* ordered Ba1.5Sr0.5MgSi2O7 (Cm, monoclinic): diffusion Monte Carlo on cohesion (with LDA's fixed nodes) cohesive energy by diffusion Monte Carlo 6.09 eV per atom
* trigonal Se (P3121): diffusion Monte Carlo on cohesion (with LDA's fixed nodes) cohesive energy by diffusion Monte Carlo 2.43 eV per atom [observed: cohesive energy = 2.41 eV per atom (sublimation enthalpy at 298 K)]
* Ca2Zr3O8 (C2/m): diffusion Monte Carlo on cohesion (with LDA's fixed nodes) cohesive energy by diffusion Monte Carlo 6.98 eV per atom
* PbSb2O6-type CaO6Sb2 (P-31m, trigonal): diffusion Monte Carlo on cohesion (with LDA's fixed nodes) cohesive energy by diffusion Monte Carlo 4.86 eV per atom
* MgAl2S4 (Pnma): diffusion Monte Carlo on cohesion (with LDA's fixed nodes) cohesive energy by diffusion Monte Carlo 4.34 eV per atom
* Sr3SiO5 (I4/mcm): diffusion Monte Carlo on cohesion (with LDA's fixed nodes) cohesive energy by diffusion Monte Carlo 5.88 eV per atom
* BaMgO8Si2Sr2 (P-3m1, trigonal): diffusion Monte Carlo on cohesion (with LDA's fixed nodes) cohesive energy by diffusion Monte Carlo 6.042 eV per atom
* O6Si2Zr (C2/c, monoclinic): diffusion Monte Carlo on cohesion (with LDA's fixed nodes) cohesive energy by diffusion Monte Carlo 6.82 eV per atom
* Mg7N6Si (Ibam, orthorhombic): diffusion Monte Carlo on cohesion (with LDA's fixed nodes) cohesive energy by diffusion Monte Carlo 4.16 eV per atom
* K3S3Sb (P2_13, cubic): diffusion Monte Carlo on cohesion (with LDA's fixed nodes) cohesive energy by diffusion Monte Carlo 3.22 eV per atom
* NaBaPS4 (P21/m): diffusion Monte Carlo on cohesion (with LDA's fixed nodes) cohesive energy by diffusion Monte Carlo 3.87 eV per atom
* InS3Si (P-31m, trigonal): diffusion Monte Carlo on cohesion (with LDA's fixed nodes) cohesive energy by diffusion Monte Carlo 3.94 eV per atom
* MgN2Zr (I4_1/amd, tetragonal): diffusion Monte Carlo on cohesion (with LDA's fixed nodes) cohesive energy by diffusion Monte Carlo 5.89 eV per atom
* BN2Na3 (P2_1/c, monoclinic): diffusion Monte Carlo on cohesion (with LDA's fixed nodes) cohesive energy by diffusion Monte Carlo 3.80 eV per atom
* Rb2Te3Zr (P2_1/c, monoclinic): diffusion Monte Carlo on cohesion (with LDA's fixed nodes) cohesive energy by diffusion Monte Carlo 3.71 eV per atom
* rock-salt BrK (Fm-3m, cubic): diffusion Monte Carlo on cohesion (with LDA's fixed nodes) cohesive energy by diffusion Monte Carlo 3.19 eV per atom [observed: cohesive energy = 3.05 eV per atom]